## surface reaction O2(ad) → 2 O(ad) on Ir(111) with coadsorbed cyclopentadienyl at 1.9 nm⁻², 1.61 nm² cell
harmonic transition-state theory on optB88-vdW//rev-vdW-DF2 results
remark: the same calculation in rev-vdW-DF2 missed its lab check on clean surfaces' barriers; the layer has a lower arrangement that the search missed
log10 of the reverse reaction rate per site in s⁻¹ at unit coverages and 300 °C: -6.4